[r2SCAN+D3(BJ)] ZrHfSe3Te (P-3m1, No. 164): unit cell dimension a = 3.810 Å, unit-cell parameter c = 25.48 Å
[r2SCAN meta-GGA] CaYSe2 (P4/mmm), S substituting for Se (next to 4 Ca and 2 Y), 25% S: unit cell dimension a = 4.084 Å, unit-cell parameter c = 5.755 Å, ⟨d⟩ from the doped site to its 6 NNs = 2.862 Å, change in average atomic volume = -2.715 %
[DFT (PBEsol)] CoIrAcO6 (P312, No. 149): unit cell dimension a = 5.086 Å, unit-cell parameter c = 5.241 Å
[HSE06+D3] ScBiSb2Se6 (Cm): unit cell dimension a = 19.56 Å, cell length b = 3.977 Å, unit-cell parameter c = 7.052 Å, density = 5.917 g/cc, mean distance to the closest neighbouring atom = 2.723 Å, ∠(a, c) of the conventional cell = 96.43 deg
[DFT (PBEsol)] scheelite-type CaMoO4 (I41/a), Ti substituting for Mo, 1 in 8: unit cell dimension a = 5.202 Å, unit-cell parameter c = 11.31 Å, ⟨d⟩ from the doped site to its 4 NNs = 1.830 Å, change in average atomic volume = -0.101 %
[DFT (PBEsol)] PbAu2Y2, (100)-oriented film, around 8 Å in thickness: unit cell dimension a = 7.338 Å, cell length b = 7.947 Å, mean distance to the closest neighbouring atom = 2.931 Å, distance between the outermost atomic planes = 6.224 Å
[r2SCAN meta-GGA] Al8Cu2IrRu (P422, No. 89), Cu-site Ag (next to 8 Al and 2 Ru), 1 of 8 replaced: unit cell dimension a = 5.979 Å, unit-cell parameter c = 5.133 Å, ⟨d⟩ from the doped site to its 10 NNs = 2.626 Å, change in average atomic volume = 1.240 %
[r2SCAN meta-GGA] In5Rh (Pmma, No. 51): unit cell dimension a = 8.901 Å, cell length b = 4.164 Å, unit-cell parameter c = 7.344 Å
[HSE06 hybrid DFT] KPO2F2 (Pnma), Ge substituting for P, 1 in 4: unit cell dimension a = 8.250 Å, cell length b = 6.241 Å, unit-cell parameter c = 8.060 Å, ⟨d⟩ from the doped site to its 4 NNs = 1.719 Å, change in average atomic volume = 4.996 %
[r2SCAN meta-GGA] Zn3Pt2Sr (P6/mmm, No. 191): unit cell dimension a = 5.573 Å, unit-cell parameter c = 4.090 Å
[r2SCAN meta-GGA] BiSn3Cu4Ni6 (Cm, No. 8), Sn-site Sb (8-fold site), 1 of 9 replaced (remark: doubtful: the cells may differ in a second way, such as a distortion that only some of them made, so their differences needn't come from the stated change): unit cell dimension a = 8.425 Å, cell length b = 3.883 Å, unit-cell parameter c = 12.90 Å, ⟨d⟩ from the doped site to its 8 NNs = 2.549 Å, change in average atomic volume = 1.342 %
[DFT (PBEsol)] AlMn (P4/mmm, No. 123), Mn-site Bi, x_Bi = 25%: unit cell dimension a = 2.810 Å, unit-cell parameter c = 3.903 Å, ⟨d⟩ from the doped site to its 12 NNs = 2.793 Å, change in average atomic volume = 20.95 %
[r2SCAN meta-GGA] Ni5Pd3Ge4 (Pm, No. 6): unit cell dimension a = 5.054 Å, cell length b = 3.677 Å, unit-cell parameter c = 8.415 Å
[r2SCAN+D3(BJ)] Ta2Hf2Se7Te (Pm, No. 6): unit cell dimension a = 6.311 Å, cell length b = 3.645 Å, unit-cell parameter c = 12.68 Å
[HSE06 hybrid DFT] BiLa2O5 (C2, No. 5): unit cell dimension a = 5.667 Å, cell length b = 17.00 Å, unit-cell parameter c = 5.590 Å
[r2SCAN meta-GGA] ScYO3 (Imma, No. 74), Y-site Ba, x_Ba = 25%: unit cell dimension a = 5.673 Å, cell length b = 8.159 Å, unit-cell parameter c = 5.611 Å, ⟨d⟩ from the doped site to its 5 NNs = 2.591 Å, change in average atomic volume = 3.822 %
[r2SCAN meta-GGA] YNi3AuB (P-31m), Se substituting for B, 1 in 6: unit cell dimension a = 5.176 Å, unit-cell parameter c = 7.203 Å, ⟨d⟩ from the doped site to its 6 NNs = 2.222 Å, change in average atomic volume = 3.338 %
[r2SCAN meta-GGA] AlZn4Au3Sr2 (C222, No. 21), Zn-site Ga (site 2 of 3), 1 of 12 replaced (remark: doubtful: two programs disagree under PBEsol): unit cell dimension a = 6.191 Å, cell length b = 6.071 Å, unit-cell parameter c = 11.13 Å, ⟨d⟩ from the doped site to its 4 NNs = 2.609 Å
[r2SCAN meta-GGA] IrAl3 (P63/mmc), Ga substituting for Al (11-fold site), 16.7% Ga: unit cell dimension a = 4.271 Å, unit-cell parameter c = 7.766 Å, ⟨d⟩ from the doped site to its 11 NNs = 2.758 Å, change in average atomic volume = 0.272 %
[r2SCAN meta-GGA] Ba2GaSn6 (Fm-3m): unit cell dimension a = 10.39 Å, density = 6.260 g/cc, mean distance to the closest neighbouring atom = 3.142 Å, minimum atomic pair distance r_min = 2.984 Å
[r2SCAN meta-GGA] Ni5Ru2Ge2Si2 (P3m1, No. 156): unit cell dimension a = 3.944 Å, unit-cell parameter c = 10.10 Å
[HSE06 hybrid DFT] BeZnS2 (Cm): unit cell dimension a = 6.293 Å, cell length b = 3.633 Å, unit-cell parameter c = 6.332 Å, density = 3.369 g/cc, mean distance to the closest neighbouring atom = 2.162 Å, ∠(a, c) of the conventional cell = 109.4 deg
[r2SCAN meta-GGA] Ni3Ta2 (P4/nmm, No. 129): unit cell dimension a = 3.143 Å, unit-cell parameter c = 13.61 Å, density = 13.29 g/cc, mean distance to the closest neighbouring atom = 2.575 Å, minimum atomic pair distance r_min = 2.573 Å
[r2SCAN meta-GGA] H2InAsO5 (P-1, No. 2), In-site Zn, 1 of 4 replaced: unit cell dimension a = 5.473 Å, cell length b = 5.669 Å, unit-cell parameter c = 6.742 Å, ⟨d⟩ from the doped site to its 6 NNs = 2.111 Å, change in average atomic volume = -1.836 %